Ta2Nb4Mo3W3 (I4/mmm) | WC (remark: doubtful: it includes the strain energy of another functional's geometry) | ΔE_mix vs. P4/mmm TaNb2Mo3 and P4/mmm TaNb2W3: 0.627 meV atom⁻¹